Calculated properties

Calculations on Pb3CdSnTe5 (No. 166) (R3m chemical order, 14% hetero-pairs) with SCAN+rVV10 (remark: doubtful: it includes the strain energy of another functional's geometry) yield a total energy with respect to the R3m configuration with 29% unlike-atom pairs of 1.574 meV atom⁻¹.